Simulation summary

Within RPBE on r2SCAN geometries, Ag on Ta's site in amorphous Ta4N5 (mean over sites) (remark: not checked against measurements; a learned potential made the glass; some hops differ from the host atom's; only 2 sites gave a value; sites were chosen for an easy hop of the host's atom) is found to have an attractive interaction energy with a neighbouring Ta vacancy (negative if repulsive) of -0.47 eV.